Computed values

| Compound | Symmetry | Case | Theory | Remark | Result |
|---|---|---|---|---|---|
| hafnium zirconium manganese antimonide Hf3Zr3MnSb2 | P-62m | - | r2SCAN + spin-orbit coupling | - | m_orb(Zr) for M ∥ c -0.011 μ_B; m_orb(Mn) for M ∥ c -0.005 μ_B; Hf orbital magnetic moment (spin quantization axis along [210]) -0.006 μ_B; Zr orbital magnetic moment (spin quantization axis along [210]) -0.007 μ_B; Mn orbital magnetic moment (spin quantization axis along [210]) -0.009 μ_B |
| ZnTiB2O6 | P2_1/c | Al atom occupying a Ti lattice site, in the growth regime where the defect forms most readily | r2SCAN with HSE06 band edges | further charges may be stable | defect formation energy ΔHD,q (q = 0, EF = EV) 1.38 eV |
| intermetallic PdCu2Au | Pmmn | - | r2SCAN | - | magnitude of the Au quadrupole coupling constant 67.5 MHz; highest Au NQR frequency 34.0 MHz |
| Cd4TeSeS2 | I-42m | - | r2SCAN+rVV10 and r2SCAN | - | polaron effective mass mp* (holes) 0.75 m_0 |
| intermetallic Hf2IrZn | P4/mmm | - | r2SCAN | - | main component Vzz of the EFG tensor at Hf -0.99 ×10²¹ V/m²; magnitude of the Hf quadrupole coupling constant 81.1 MHz; highest Hf NQR frequency 17.4 MHz; main component Vzz of the EFG tensor at Ir -16.3 ×10²¹ V/m²; iridium electric field gradient (EFG) asymmetry parameter 0.00 |
| monoclinic strontium metaniobate | - | Cl atom occupying an O lattice site, site multiplicity 4, Wyckoff letter e, coordinates 0.25 0.14 0.37 | r2SCAN with HSE06 band edges | further charges may be stable | (+1/0) charge transition level above the VBM 4.21 eV; (+1/0) charge transition level below the CBM 0.32 eV |
| amorphous SrTiO3 | - | interstitial Al | HSE06 | this method missed its lab check; a learned potential made the glass; only 3 of 6 sites gave a value | σ[ε_vert(+2→+3) − E_VBM] over sites 0.53 eV |
| RhV3O9 | C2/c | - | r2SCAN | - | effective mass of the electron polaron 1.7 m_0 |
| intermetallic YIrGa6 | P4/mmm | Ir-193 Moessbauer spectrometry | r2SCAN | - | electric quadrupole splitting at the iridium nucleus 0.83 mm/s; main component Vzz of the EFG tensor at Ir 5.38 ×10²¹ V/m²; iridium electric field gradient (EFG) asymmetry parameter 0.00 |
| intermetallic VMn3Pd12 | P4/mmm | - | r2SCAN + spin-orbit coupling | - | m_orb(V) for M ∥ c 0.013 μ_B; orbital magnetic moment of vanadium with spins along the a axis 0.007 μ_B |
| intermetallic Ti2Ni2AlBi | I-42d | missing Ti atom | HSE06 | - | (−3/−4) charge transition level above the VBM 0.60 eV; (−3/−4) charge transition level below the CBM 0.06 eV |
| intermetallic NiPtAl2 | P4/mmm | - | r2SCAN | - | main component Vzz of the EFG tensor at Pt 12.4 ×10²¹ V/m²; platinum electric field gradient (EFG) asymmetry parameter 0.00 |
| magnesium nickel tungsten oxide MgNiW2O8 | P1 | - | r2SCAN+U | - | Mg root mean square displacement (1D RMSD) at 298 K 0.077 Å; Ni root mean square displacement (1D RMSD) at 298 K 0.071 Å; W root mean square displacement (1D RMSD) at 298 K 0.059 Å; O root mean square displacement (1D RMSD) at 298 K 0.078 Å |
| intermetallic Ba2Ca2Zn | I4/mmm | - | r2SCAN | - | magnitude of the Ca quadrupole coupling constant 0.202 MHz; highest Ca NQR frequency 0.043 MHz |
| calcium zirconium oxide Ca2Zr3O8 | C2/m | Ca on the Zr site, Wyckoff 2a (0, 0, 0), at the chemical potential limit that most favors the defect | r2SCAN with HSE06 band edges | further charges may be stable | midgap formation energy 0.81 eV |
| tantalum nickel telluride TaNiTe5 | Cmcm | free carriers (electrons) | HSE06 + spin-orbit coupling | - | Seebeck coefficient at 600 K and a carrier concentration of 1e+18 cm⁻³ -3 μV K⁻¹; Seebeck coefficient at 600 K and a carrier concentration of 1e+19 cm⁻³ -3 μV K⁻¹; Seebeck coefficient at 600 K and a carrier concentration of 1e+20 cm⁻³ -3 μV K⁻¹; Seebeck coefficient at 600 K and a carrier concentration of 1e+21 cm⁻³ -5 μV K⁻¹ |
| intermetallic V2FeAl | I4/mmm | - | r2SCAN + spin-orbit coupling | - | m_orb(Fe) for M ∥ c 0.054 μ_B; orbital magnetic moment of iron with spins along the a axis 0.054 μ_B |
| 1L-BiOBr/1L-In2Se3-tet | - | - | r2SCAN+rVV10 | - | interfacial dipole -0.033 eV |
| barium iridium hydride BaIrH5 | Pna2_1 | - | r2SCAN | - | magnitude of the Ir quadrupole coupling constant 561 MHz; highest Ir NQR frequency 283 MHz |
| nickel iridium germanide NiIrGe2 | P2_1/m | Ir-193 Moessbauer spectrometry | r2SCAN | - | electric quadrupole splitting at the iridium nucleus 2.55 mm/s; main component Vzz of the EFG tensor at Ir 16.4 ×10²¹ V/m²; iridium electric field gradient (EFG) asymmetry parameter 0.26 |
| scandium selenite | P6_3/m | C atom occupying an O lattice site, lattice site 12i, frac. coords [0.17, 0.75, 0.58] | r2SCAN with HSE06 band edges | further charges may be stable | (−1/−2) charge transition level below the CBM 1.68 eV |
| platinum(II) oxide | P4_2/mmc | - | HSE06 + spin-orbit coupling | - | conductivity-to-relaxation-time ratio (undoped, a direction, 600 K) 0.00092 ×10¹⁸ per Ω m s; conductivity-to-relaxation-time ratio (undoped, a direction, 900 K) 0.038 ×10¹⁸ per Ω m s; intrinsic σ/τ along c at 600 K 0.00041 ×10¹⁸ per Ω m s; intrinsic σ/τ along c at 900 K 0.019 ×10¹⁸ per Ω m s |
| intermetallic Sc2MgIr4Al | P4/mmm | - | r2SCAN | - | magnitude of the Ir quadrupole coupling constant 58.0 MHz; highest Ir NQR frequency 31.6 MHz |
| Ag3Au4Sn | I4/mmm | - | r2SCAN | - | main component Vzz of the EFG tensor at Au -5.37 ×10²¹ V/m²; gold electric field gradient (EFG) asymmetry parameter 0.88; magnitude of the Au quadrupole coupling constant 71.1 MHz; highest Au NQR frequency 39.9 MHz |
| amorphous As13Se72Te15 | - | - | r2SCAN+rVV10 | - | ΔE_form 0.044 eV per atom |
| intermetallic Pd3Cu2Au2 | C2/m | - | r2SCAN | - | main component Vzz of the EFG tensor at Au -2.46 ×10²¹ V/m²; gold electric field gradient (EFG) asymmetry parameter 0.29 |
| intermetallic V5Fe | Cmmm | - | r2SCAN + spin-orbit coupling | - | magnetic anisotropy constant K 0.089 MJ/m³; anisotropy energy E_ani 0.021 meV per magnetic atom |
| barium strontium osmium oxide Ba3SrOs2O9 | P-3m1 | - | r2SCAN + spin-orbit coupling | - | m_orb(Os) for M ∥ c -0.080 μ_B; orbital magnetic moment of osmium with spins along the a axis -0.068 μ_B |
| ZnSiAs2(110) on SiGe(110) | - | - | HSE06 | not checked against measurements | Ev(ZnSiAs2) - Ev(SiGe) -0.50 eV; Ec(ZnSiAs2) - Ec(SiGe) 0.17 eV |
| SrAu2GeS4 | I222 | - | GW (G₀W₀@r2SCAN) | - | computed VBM–CBM gap 1.97 eV |
| paraguanajuatite (bismuth selenide) | - | free carriers (electrons) | r2SCAN + spin-orbit coupling | The undoped crystal's own electrons and holes change the coefficient by 10 μV/K or more up to 10¹⁸ per cm³ at 300 K, up to 10¹⁹ at 600 K and up to 10¹⁹ at 900 K, and the second set's often at heavier doping and lower temperature too. Those values hang on the gap, and on giving electrons and holes the same relaxation time. r2SCAN usually makes a gap too narrow. HSE06 gives these bands a gap of 0.09 eV | Seebeck coefficient at 900 K and a carrier concentration of 1e+18 cm⁻³ -22 μV K⁻¹; Seebeck coefficient at 900 K and a carrier concentration of 1e+19 cm⁻³ -65 μV K⁻¹ |
| intermetallic Pt2AgGa2 | P4/mbm | - | r2SCAN | - | main component Vzz of the EFG tensor at Pt -11.6 ×10²¹ V/m²; platinum electric field gradient (EFG) asymmetry parameter 0.44 |